DFT results

Q: What does r²SCAN give for a palladium-on-copper substitution (PdCu) in CuSr2O3 (Immm) (1 out of 5)?
A: The substitution energy E_sub is -0.02 eV.

Task: estimate the GGA-PBEsol result for a neutral O vacancy (site 2 of 4) in SiP2O7 (P21/c) (40-atom cell, from the pure elements).
Answer: formation energy E_f 4.47 eV

Task: estimate the r²SCAN result for N substituting for O (next to 1 H and 1 P) in ferroelectric RbH2PO4 (Fdd2) (1 in 16).
Answer: computed largest energy gap near the Fermi level 3.482 eV and computed electronic gap between occupied and empty levels 2.246 eV

Task: estimate the r²SCAN+rVV10 result for a CuPd2Pt(001) slab (Cmcm) (7.6 Å thin film) (remark: doubtful).
Answer: DOS within ~0.2 eV of EF 1.391 states/eV per atom

Task: estimate the HSE06 result for ZnCdMg2O4 (P3m1).
Answer: computed band gap 2.28 eV

Q: What does PBEsol+DMFT give for LaPdSn (P-62m)?
A: The maximum long-time d-shell magnetic moment in the paramagnetic phase is 0.011 Bohr magnetons, the largest equal-time local magnetic moment of any d shell is 0.739 Bohr magnetons and the quasiparticle mass enhancement factor m*/mb is 1.006.

Q: What does GGA-PBEsol give for Al2MoNb2 (P-1)?
A: The DOS within ~0.4 eV of EF is 0.687 states/eV per atom.

Q: What does vdW-DF-cx give for Nb substituting for Ta in TaMn2Ga (Fm-3m) (1 in 8)?
A: The DOS within ~0.4 eV of EF is 0.894 states/eV per atom, the spin polarization around the Fermi energy is -68.94 %, the net spin magnetization integrated over the cell is 15.92 Bohr magnetons and the largest single-site spin moment (m_max) is 1.242 Bohr magnetons.

Task: estimate the mBEEF result for the (11-20) surface of HfTa2NbN4 (P3m1) (7.5 Å film).
Answer: work function Φ 4.12 eV

Q: What does r²SCAN+D3(BJ)-ATM give for an AcOBr(100) slab (P4/nmm) (8.5 Å thin film)?
A: The conduction band minimum below the vacuum level is 1.25 eV.

Task: estimate the TM result for a Pd3Ta2(110) slab (I4/mmm) (7.9 Å thin film).
Answer: DOS within ~0.2 eV of EF 0.981 states/eV per atom

Q: What does r²SCAN give for a tellurium-on-antimony substitution (TeSb) in SnCsSb (P63mc) (1 out of 8) (remark: doubtful: the moment doesn't fit the electron count, so bands are partly filled on this k-mesh)?
A: The net spin magnetization integrated over the cell is 0.667 Bohr magnetons and the largest single-site spin moment (m_max) is 0.081 Bohr magnetons.